Formula, Case, Theory, Remark, Dissociation energy at 0 K [eV]
gas-phase dissociation InMe(NHMe)⁻ → In(NHMe)⁻ + CH3, -, ωB97M-V//ωB97X-D3(BJ), not checked against measurements, 2.32
the gas-phase dissociation CdI⁺ → Cd⁺ + I, -, ωB97M-V//ωB97X-D3(BJ), not checked against measurements, 1.75
the gas-phase dissociation TaCl5(SMe2)⁺ (in loosely held pieces) → TaCl5 + Me2S⁺, -, ωB97M-V//ωB97X-D3(BJ), not checked against measurements; DFT may falsely share the charge between the ion's pieces, 0.57
gas-phase dissociation SiCpF⁻ (rearranged) → SiF + Cp⁻, -, ωB97M-V//ωB97X-D3(BJ), not checked against measurements; the ion is at best metastable, 1.54
gas-phase dissociation HfEt(NMe2)3⁻ → HfEt(NMe2)2⁻ + NMe2, -, ωB97M-V//ωB97X-D3(BJ), not checked against measurements; the ion is at best metastable, 3.39
gas-phase Sb⁻ loss from Sb(NH2)⁻ with NH2 as the neutral fragment, -, ωB97M-V//ωB97X-D3(BJ), not checked against measurements, 2.28
the gas-phase dissociation Ir(CO)(PF3)⁺ → Ir(CO)⁺ + PF3, -, ωB97M-V//ωB97X-D3(BJ), "not checked against measurements; includes a large, rough spin-orbit shift", 2.07
gas-phase dissociation AsPhCl2⁻ → AsPhCl⁻ + Cl, -, ωB97M-V//ωB97X-D3(BJ), not checked against measurements, 3.12
gas-phase dissociation AlMe2(NEtMe)⁻ → AlMe2⁻ + NEtMe, -, ωB97M-V//ωB97X-D3(BJ), not checked against measurements; the ion is at best metastable, 2.88
gas-phase fragmentation of the rearranged CH2FO⁺ cation to O⁺ and neutral CH2F, parent molecule: fluoromethoxy radical, ωB97M-V//ωB97X-D3(BJ), "not checked against measurements; unsure, as CCSD(T) disagrees", 11.04
gas-phase dissociation Mo(EtCp)2H⁻ → Mo(EtCp)2 + H⁻, -, ωB97M-V//ωB97X-D3(BJ), not checked against measurements, 2.48
gas-phase dissociation ZnEtCl⁺ → ZnCl⁺ + C2H5, -, ωB97M-V//ωB97X-D3(BJ), not checked against measurements, 2.30
the gas-phase dissociation ZrCl3(acac)⁺ → ZrCl3 + acac⁺ (rearranged), acac: acetylacetonato, ωB97M-V//ωB97X-D3(BJ), not checked against measurements, 4.32
gas-phase dissociation WCpH⁻ → WCp⁻ + H, -, ωB97M-V//ωB97X-D3(BJ), not checked against measurements; a ground state's spin is unsure, 3.60
gas-phase dissociation SiF2(OEt)⁻ → SiF2⁻ + OEt, -, ωB97M-V//ωB97X-D3(BJ), not checked against measurements; a structure keeps a stray imaginary mode, 4.58
HOCH2CH2OH⁺ → HOCHCH2OH⁺ + H (gas phase), parent molecule: ethylene glycol, ωB97M-V//ωB97X-D3(BJ), not checked against measurements, 1.02
the gas-phase dissociation BiOF⁻ → BiO + F⁻, -, ωB97M-V//ωB97X-D3(BJ), not checked against measurements, 2.41
gas-phase release of a singly charged bromine cation from NFBr2⁺ to form NFBr, -, ωB97M-V//ωB97X-D3(BJ), not checked against measurements, 3.05
the gas-phase dissociation C2F4⁺ → C2F3⁺ + F, parent molecule: tetrafluoroethylene, ωB97M-V//ωB97X-D3(BJ), not checked against measurements; a ground state's spin is unsure, 5.60
gas-phase dissociation Ru(allyl)⁺ → Ru⁺ + allyl, -, ωB97M-V//ωB97X-D3(BJ), "not checked against measurements; unsure, as CCSD(T) disagrees; an atom's spin-orbit lowering may be too small", 3.17
the gas-phase dissociation RhMeF⁻ → RhF⁻ + CH3, -, ωB97M-V//ωB97X-D3(BJ), not checked against measurements; a ground state's spin is unsure, 3.03
the gas-phase dissociation IrCp(C4H6)⁺ → Ir(C4H6) + Cp⁺, ligand: butadiene, ωB97M-V//ωB97X-D3(BJ), not checked against measurements, 7.05
the gas-phase dissociation ZnEt2(NH3)⁺ → ZnEt2 + NH3⁺, -, ωB97M-V//ωB97X-D3(BJ), not checked against measurements, 3.23
gas-phase dissociation Rh(EtCp)2⁻ → Rh(EtCp) + EtCp⁻, -, ωB97M-V//ωB97X-D3(BJ), not checked against measurements; a ground state's spin is unsure, 2.39